DFT results

1. nitrided SiO2 on Si(001), O atom (bonded to 2 Si at 1.63 to 1.64 Å with an angle of 152°; 1.6 Å from the defect's centre; 5.5 Å into the amorphous SiO2 from the other interface) at a Si dangling bond (backed by three O) (charge 0; spin moment 1 μB; 5.9 Å into the amorphous SiO2 from the interface) in a stack: DFT-HSE06 (remark: one small model of the interface) ground-state IAO charge of O -0.90 e